Computed values

| compound | space group | system | method | remark | result |
|---|---|---|---|---|---|
| Y2ZnO4 | C2/m | Zn-site Hg (HgZn), 1 in 4 | HSE | - | theoretical widest DOS gap near the Fermi level EF 4.309 eV; theoretical electronic gap between occupied and empty levels 4.309 eV |
| In3Ga2AlN6 | P2 | N-site C (CN) (next to 2 Ga and 2 In), 1 in 12 | r²SCAN | - | substitutional energy 3.36 eV |
| ZrAu2(100) | I4/mmm | 7.1 Å film | HSE | doubtful: it includes the strain energy of another functional's geometry | specific surface energy 1.90 J/m^2 |
| Ni2CuSn4 | R-3m | - | HISS | - | average DOS within approximately ±0.2 eV of the Fermi level 0.249 states/eV per atom |
| BaCuBi(100) | I41md | 9.4 Å film | GGA-PBEsol | - | theoretical E_gap 0.00 eV |
| Mg2Rh3In | P4/mmm | In-site Al (AlIn), 1 in 4 | HSE | - | average DOS within approximately ±0.4 eV of the Fermi level 0.316 states/eV per atom |
| fluorite-type PtSn2 | - | Sn-site Lu (LuSn), 1 in 16 | HSE | - | average DOS within approximately ±0.4 eV of the Fermi level 0.281 states/eV per atom |
| Y6As5Bi | C2/m | (010) surface, 12.4 Å film | MACE-MPA-0 (machine-learned potential) | - | specific surface energy 1.39 J/m^2 |
| Nb5Se2 | I4/mmm | - | rev-vdW-DF2 | - | average DOS within approximately ±0.4 eV of the Fermi level 0.734 states/eV per atom |
| PdTl2Cl6 | Fm-3m | - | MACE-MPA-0 (machine-learned potential) | without LO-TO splitting | maximum zone-center phonon frequency (no LO-TO splitting) 309 cm⁻¹ |
| BaAuO2 | R-3m | - | SevenNet-0 (machine-learned potential) | doubtful: it relaxed to a cell whose proportions differ from the given one's by over 8% | Hill-averaged shear modulus GH 7.28 GPa; Young's modulus (Voigt–Reuss–Hill average) 20.56 GPa; elastic constant C11 43.04 GPa; elastic constant C12 27.37 GPa; elastic constant C13 31.32 GPa; elastic constant C33 111.1 GPa |
| Zr2Ag3 | I4/mmm | - | r²SCAN | - | cell parameter a 3.367 Å; lattice constant c 17.34 Å |
| In2Sb4S8ClF | Cm | - | rev-vdW-DF2 | - | enthalpy of formation -0.69 eV atom⁻¹ |
| Hf5CuZn4 | P4/mmm | - | HSEsol | - | theoretical E_gap 0.00 eV |
| LaAg5F8 | I-4m2 | Cd substituting for Ag (site 2 of 2), 1 in 10 | HSE | - | theoretical widest DOS gap near the Fermi level EF 2.304 eV; theoretical electronic gap between occupied and empty levels 0.000 eV |
| Sr2Rh5Ge4 | Fmmm | Sn substituting for Ge, 1 in 12 | r²SCAN | - | substitutional energy 0.27 eV |